Calculated properties

[optB88-vdW] monoclinic Ga₈N₇P (Cm, No. 8): computed widest gap near the Fermi level = 0.783 eV, computed gap between filled and empty levels = 0.783 eV